Calculated properties

scheelite-type thorium germanate | r2SCAN meta-GGA | highest hole effective mass in any crystal direction 4.68 m₀ | separation ΔE between the top valence band and the next lower band at the hole band edge 0.00 eV | closest approach in energy of the next band to the lowest conduction band in the vicinity of the CBM 0.75 eV | minimum VB1–VB2 splitting over states near the VBM 0.00 eV